{"compound": "galaxite (MnAl2O4)", "system": "neutral aluminum vacancy defect (Vac_Al), 28-atom host supercell, chemical potentials taken from the elemental phases", "method": "PBE", "energy of formation [eV]": 6.59}
{"compound": "ordered Hf0.5Ti0.5Si2", "space_group": "Amm2", "system": "neutral silicon vacancy defect (Vac_Si) (site 2 of 4), 30-atom host supercell, chemical potentials taken from the elemental phases", "method": "MACE-MPA-0 (machine-learned potential)", "energy of formation [eV]": 0.97}
{"compound": "RuB2-type OsB2", "system": "neutral osmium vacancy defect (Vac_Os), Os-rich environment, 24 atoms per supercell", "method": "PBEsol", "energy of formation [eV]": 3.33}
{"compound": "PbSb2O6-type SrSb2O6", "system": "neutral antimony self-interstitial (Sb_i), 27-atom host supercell, chemical potentials taken from the elemental phases", "method": "MACE-MPA-0 (machine-learned potential)", "energy of formation [eV]": 2.79}
{"compound": "LiIn", "space_group": "Pm-3m", "system": "neutral Li-on-In antisite, 32-atom cell, Li-rich", "method": "PET-MAD-S 1.6 (machine-learned potential)", "energy of formation [eV]": -0.62}
{"compound": "CdHfO3", "space_group": "Cm", "system": "neutral hafnium vacancy defect (Vac_Hf) (7-fold site), 30-atom host supercell, chemical potentials taken from the elemental phases", "method": "r2SCAN+D3(BJ)", "remark": "doubtful: it includes the strain energy of another functional's geometry", "energy of formation [eV]": 14.30}
{"compound": "ordered MoS0.25SeTe0.75", "space_group": "P3m1", "system": "neutral sulfur vacancy defect (Vac_S), 48-atom host supercell, chemical potentials taken from the elemental phases", "method": "r2SCAN+D3(BJ)", "energy of formation [eV]": 3.74}
{"compound": "ordered Sn0.5Ge1.5SiN4", "space_group": "Pm", "system": "neutral nitrogen self-interstitial (N_i), 28-atom host supercell, chemical potentials taken from the elemental phases", "method": "PBEsol", "energy of formation [eV]": 3.97}
{"compound": "Ga5AlP3As3", "space_group": "Pm", "system": "neutral fluorine interstitial (F_i), 24-atom host supercell, chemical potentials taken from the elemental phases", "method": "r2SCAN", "energy of formation [eV]": -1.95}
{"compound": "SnGe3Si8", "space_group": "P1", "system": "neutral O interstitial, 24-atom cell, from the pure elements", "method": "r2SCAN", "energy of formation [eV]": -2.65}
{"compound": "Al5P3Sb2", "space_group": "R3m", "system": "neutral Al-on-Sb antisite (site 2 of 2), 40-atom cell, from the pure elements", "method": "MACE-MPA-0 (machine-learned potential)", "energy of formation [eV]": 1.47}
{"compound": "ordered Ge0.25Si0.75", "space_group": "R3m", "system": "neutral silicon vacancy defect (Vac_Si) (site 3 of 6), Si-rich environment, 32 atoms per supercell", "method": "PBEsol", "remark": "doubtful: the cell, or its vacuum, may be too small for this result", "energy of formation [eV]": 2.83}
{"compound": "NbPt2Si3", "space_group": "Pmc21", "system": "neutral platinum vacancy defect (Vac_Pt) (10-fold site), 24-atom host supercell, chemical potentials taken from the elemental phases", "method": "PBEsol", "energy of formation [eV]": 2.54}
{"compound": "pyrochlore Cd2Sb2O7", "system": "neutral oxygen vacancy defect (Vac_O) (4-fold site), 44-atom host supercell, chemical potentials taken from the elemental phases", "method": "MACE-MPA-0+D3(BJ) (machine-learned potential)", "energy of formation [eV]": 3.43}
{"compound": "GaAl2N3", "space_group": "Cm", "system": "neutral oxygen interstitial (O_i), 36-atom host supercell, chemical potentials taken from the elemental phases", "method": "PBEsol", "energy of formation [eV]": 1.17}
{"compound": "ordered Hf0.5Zr0.5SSe", "space_group": "P-3m1", "system": "neutral sulfur on the selenium site (S_Se), 24-atom host supercell, chemical potentials taken from the elemental phases", "method": "SevenNet-l3i5 (machine-learned potential)", "remark": "doubtful: it includes the strain energy of another functional's geometry", "energy of formation [eV]": -0.39}